First-principles data

compound	symmetry	system	functional	remark	result
NiAs-type AlP	P63/mmc	at 8 GPa	MACE-MPA-0 (machine-learned potential)	-	lowest Γ-point phonon frequency excluding acoustic modes (imaginary reported as negative) 191.6 cm^-1
VNbWC3	I4mm, tetragonal	uniaxial strain ε = +1% along [100]	r2SCAN meta-GGA	-	lowest Γ-point phonon frequency excluding acoustic modes (imaginary reported as negative) 132.1 cm^-1
Hf2ZrVN4	P4mm, tetragonal	-	PET-OMat-S (machine-learned potential)	not the ground state	lowest Γ-point phonon frequency excluding acoustic modes (imaginary reported as negative) 101.6 cm^-1
BaSr2Bi2	P-3m1, trigonal	at the lattice parameters of BaSr2Sb2	r2SCAN meta-GGA	-	lowest Γ-point phonon frequency excluding acoustic modes (imaginary reported as negative) 52.94 cm^-1
gamma-TiAl	P4/mmm, tetragonal	uniaxial strain ε = -1% along [001]	DFT-LDA	-	lowest Γ-point phonon frequency excluding acoustic modes (imaginary reported as negative) 278.8 cm^-1
Cd5Se3Te2	Imm2	+0.8% biaxial strain in the (010) plane	bond-order (force field)	-	lowest Γ-point phonon frequency excluding acoustic modes (imaginary reported as negative) 44.39 cm^-1
Cu2SiSe2Te	Imm2, orthorhombic	-	PET-MAD-S 1.6 (machine-learned potential)	-	lowest Γ-point phonon frequency excluding acoustic modes (imaginary reported as negative) 55.83 cm^-1; mean phonon thermal conductivity κph at a temperature of 300 K 5.149 W/mK; orientation-averaged phonon thermal conductivity at 300 K for isotopically pure material 5.232 W/mK
Ag2InGaSeTe3	P1, triclinic	P = 6 GPa	DFT (PBEsol)	doubtful: this method may have relaxed the cell to another structure than the given one	lowest Γ-point phonon frequency excluding acoustic modes (imaginary reported as negative) 23.69 cm^-1
Y2NiZnSi2	Pmm2	-	HSE06 hybrid DFT	-	lowest Γ-point phonon frequency excluding acoustic modes (imaginary reported as negative) 108.2 cm^-1
AlGa3N4	I-42m, tetragonal	-	DFT (PBEsol)	-	lowest Γ-point phonon frequency excluding acoustic modes (imaginary reported as negative) 201.1 cm^-1; orientationally averaged electronic relative permittivity εr,∞ 5.559; polarization-averaged long-wavelength refractive index 2.358; birefringence Δn (ne − no) -0.002
CN	Pnnm, orthorhombic	uniaxial strain ε = +1% along [010]	r2SCAN meta-GGA	-	lowest Γ-point phonon frequency excluding acoustic modes (imaginary reported as negative) 301.8 cm^-1
Cu2ZnSnSe3Te	Cm, monoclinic	(001) in-plane biaxial strain of +2.4%	r2SCAN meta-GGA	-	lowest Γ-point phonon frequency excluding acoustic modes (imaginary reported as negative) 57.19 cm^-1
KHg2AlS4	I222, orthorhombic	-	DFT (PBEsol)	-	lowest Γ-point phonon frequency excluding acoustic modes (imaginary reported as negative) 34.92 cm^-1; orientationally averaged electronic relative permittivity εr,∞ 5.659; polarization-averaged long-wavelength refractive index 2.379
Tl3BO3	P6_3/m, hexagonal	-	DFT (PBEsol)	-	lowest Γ-point phonon frequency excluding acoustic modes (imaginary reported as negative) 19.51 cm^-1; orientationally averaged electronic relative permittivity εr,∞ 6.506; polarization-averaged long-wavelength refractive index 2.551
InScAl3N5	R3m, rhombohedral	-	r2SCAN meta-GGA	-	lowest Γ-point phonon frequency excluding acoustic modes (imaginary reported as negative) 71.27 cm^-1; orientationally averaged electronic relative permittivity εr,∞ 5.247; polarization-averaged long-wavelength refractive index 2.291
Sn2CGe	P63mc	-	PET-MAD-S 1.6 (machine-learned potential)	-	lowest Γ-point phonon frequency excluding acoustic modes (imaginary reported as negative) 38.20 cm^-1
Mg3CdO4	C2/m, monoclinic	-	MACE-MPA-0 (machine-learned potential)	-	lowest Γ-point phonon frequency excluding acoustic modes (imaginary reported as negative) 137.6 cm^-1
SrGa2O4	P2_1, monoclinic	at the lattice parameters of SrAl2O4	DFT (PBEsol)	-	lowest Γ-point phonon frequency excluding acoustic modes (imaginary reported as negative) 74.32 cm^-1; orientationally averaged electronic relative permittivity εr,∞ 3.496; polarization-averaged long-wavelength refractive index 1.870
NbZn2	I4/mmm, tetragonal	-	DFT (PBEsol)	-	lowest Γ-point phonon frequency excluding acoustic modes (imaginary reported as negative) 154.7 cm^-1
ScRhNiCd	F-43m, cubic	-	DFT (PBEsol)	-	lowest Γ-point phonon frequency excluding acoustic modes (imaginary reported as negative) 143.9 cm^-1
Ga5P3Sb2	R3m	-	SevenNet-0 (machine-learned potential)	-	lowest Γ-point phonon frequency excluding acoustic modes (imaginary reported as negative) 27.74 cm^-1
ZnHg4SSeTe3	Cm, monoclinic	-	r2SCAN meta-GGA	-	lowest Γ-point phonon frequency excluding acoustic modes (imaginary reported as negative) 13.08 cm^-1
Sn4C5	I4/m	-	r2SCAN meta-GGA	-	lowest Γ-point phonon frequency excluding acoustic modes (imaginary reported as negative) 109.1 cm^-1
CrRu2Ga	Fm-3m	on the lattice of CrMn2Ga	AM05	-	lowest Γ-point phonon frequency excluding acoustic modes (imaginary reported as negative) 266.3 cm^-1